DFT results

At the r2SCAN ΔSCF on r2SCAN+rVV10 geometries level, a C atom (in C4H11OSi; bonded to 2 H, O and C) of reacted SiMe3(OEt) (split into C4H11OSi (on Ru) and CH3 (on Ru)) on bare Ru(0001) (coverage 0.99 per nm²) (remark: its lab check passed, but had no case like this; other products may be lower) shows a C 1s core-level binding energy relative to E_F (calibrated against one experimental peak) of 285.72 eV.
According to PBEsol ΔSCF on r2SCAN+rVV10 geometries, a C atom (in C2H5O; bonded to 2 H, O and C) of reacted EtOH (split into C2H5O (on Si) and H (on N)) on bare β-Si3N4(0001) (coverage 0.67 per nm²) (remark: its lab check passed, but had no case like this; the surface is metastable, as it has a lower form; other products may be lower) has a C 1s binding energy (referenced to the vacuum level of the adsorbate-free surface, calibrated to one measured line) of 291.32 eV.
According to r2SCAN ΔSCF on r2SCAN+rVV10 geometries, a C atom (bonded to H and 2 C; C-C 1.38 to 1.43 Å; one of 4 alike) of intact adsorbed MgCp2 on OH-terminated amorphous Al2O3 (7.2 OH nm⁻²) (adsorbed at an areal density of 0.90/nm²) (remark: its lab check passed, but had no case like this; one small patch, and a learned potential made the glass; the surface is metastable, as it has a lower form; partly dissociated, with a bond stretched by over 18%; a bond of the surface opens) has a C 1s binding energy (referenced to the vacuum level of the adsorbate-free surface, calibrated to one measured line) of 288.35 eV.
At the PBEsol ΔSCF on r2SCAN+rVV10 geometries level, a C atom (in a molecule with no bond to the surface; bonded to 3 H and N; one of 2 alike) of intact adsorbed HNMe2 on OH-terminated amorphous SiO2 (4.1 OH nm⁻²) (adsorbed at an areal density of 0.69/nm²) (remark: its lab check passed, but had no case like this; one small patch, and a learned potential made the glass; the surface is metastable, as it has a lower form; at best metastable, as a reacted form is lower) shows a C 1s binding energy (referenced to the vacuum level of the adsorbate-free surface, calibrated to one measured line) of 291.39 eV.